First-principles data

Fe2CoNi in P4/mmm was studied in GGA-PBE, where its density of states within about 0.2 eV of the Fermi level equals 1.130 states/eV per atom, its spin polarisation near the Fermi level equals -74.99 % and its largest spin moment on one atom equals 2.656 μB.
Within GGA-PBEsol, FeMnNi2 in I-4m2, tetragonal (remark: not the ground state) is found to have a density of states within about 0.2 eV of the Fermi level of 1.510 states/eV per atom, a mean Fermi velocity of 2.173 10⁵ m/s, a spin polarisation near the Fermi level of -2.75 % and a largest spin moment on one atom of 0.967 μB.
Within SCAN, bcc tungsten (110) (film 6.7 angstroms in thickness) is found to have a density of states within about 0.2 eV of the Fermi level of 0.818 states/eV per atom.
Within revPBE, a (10-11) film of Mg3Cd (about 7 Å thick, with Ag for the outermost Cd) (remark: doubtful: the k-mesh, or the interpolation on it, may be too coarse) is found to have a density of states within about 0.2 eV of the Fermi level of 0.485 states/eV per atom.
Within GGA-PBEsol, the (100) surface of MnP-type NiSi in Pnma (7.7 Å film) is found to have a density of states within about 0.2 eV of the Fermi level of 0.551 states/eV per atom.
C3Hf2Ti (001) in Immm, orthorhombic (film 19.1 angstroms in thickness) was studied in GGA-PBEsol, where its density of states within about 0.2 eV of the Fermi level equals 0.249 states/eV per atom.
The (100) surface of TiVO4 in P-421m (4.6 Å film) was studied in GGA-PBEsol, where its density of states within about 0.2 eV of the Fermi level equals 0.377 states/eV per atom, its spin polarisation near the Fermi level equals 92.97 % and its largest spin moment on one atom equals 0.636 μB.
Within DFT-LDA, FeS in P4/nmm is found to have a density of states within about 0.2 eV of the Fermi level of 0.508 states/eV per atom and a mean Fermi velocity of 3.265 10⁵ m/s.